Computed values

## gas-phase bond fission of BF₂(OH₂) yielding BF(OH₂) + F
r2SCAN-D4//ωB97X-D3(BJ) results
remark: not checked against measurements; a ligand is only loosely held, with no true bond
bond strength (BDE, 0 K): 5.46 eV